{"formula": "orthorhombic CS₂", "sg": "#64", "xc": "r2SCAN+D3(BJ)", "remark": "doubtful", "electron band mass [m_e]": 1.08}
{"formula": "C10H8Br2F2N2Pd", "sg": "P-1", "xc": "HSEsol", "remark": "doubtful", "electron band mass [m_e]": 1.85}
{"formula": "tetragonal Sr₂TaNbN₂O₄", "sg": "#103", "case": "at 5 GPa", "xc": "mTASK", "electron band mass [m_e]": 0.58}
{"formula": "monoclinic RbKCu₄Cl₄I₂", "sg": "#6", "case": "+1.5% biaxial strain in the (100) plane", "xc": "optB88-vdW", "electron band mass [m_e]": 0.36}
{"formula": "monoclinic C₂₈H₂₂O₂S₄", "sg": "#14", "case": "at 1.5 GPa", "xc": "r2SCAN+rVV10", "remark": "doubtful: the cell isn't fully relaxed", "electron band mass [m_e]": 1.95}
{"formula": "monoclinic Ge₂Sb₄SeTe₇", "sg": "#6", "xc": "DFT (LDA)", "remark": "doubtful: the gap is so narrow that the bands may be inverted", "electron band mass [m_e]": 0.10}
{"formula": "orthorhombic MgZnGa₂Al₂O₈", "sg": "#44", "case": "-1.5% biaxial strain in the (001) plane", "xc": "DFT-r2SCAN", "electron band mass [m_e]": 0.33}
{"formula": "orthorhombic YZrNO₂", "sg": "#24", "xc": "DFT-r2SCAN", "electron band mass [m_e]": 0.59}
{"formula": "hexagonal TlHgNO₃Cl₂", "sg": "#194", "xc": "optB88-vdW", "electron band mass [m_e]": 1.16}
{"formula": "orthorhombic AlGa₃N₄", "sg": "#38", "xc": "DFT-PBEsol", "electron band mass [m_e]": 0.22}
{"formula": "triclinic Ga₂Si₄O₁₁", "sg": "#2", "case": "on the lattice of Al2Si4O11", "xc": "HSE06+D3", "electron band mass [m_e]": 0.51}
{"formula": "WMoAs2Br2", "sg": "P3m1", "xc": "rev-vdW-DF2", "electron band mass [m_e]": 0.46}
{"formula": "C2H2Cl4", "sg": "P21/c", "xc": "HSE06+D3(BJ)", "remark": "doubtful", "electron band mass [m_e]": 1.48}
{"formula": "trigonal Ga₃AlSe₃S", "sg": "#156", "xc": "DFT (LDA)", "remark": "doubtful", "electron band mass [m_e]": 0.15}
{"formula": "trigonal Cu₂GaAlO₄", "sg": "#164", "case": "+1.6% biaxial strain in the (0001) plane, other dimensions held", "xc": "DFT-PBEsol", "electron band mass [m_e]": 0.54}
{"formula": "karrooite (MgTi₂O₅)", "case": "+3.6% shear strain between [010] and [100]", "xc": "DFT-r2SCAN", "remark": "doubtful", "electron band mass [m_e]": 1.89}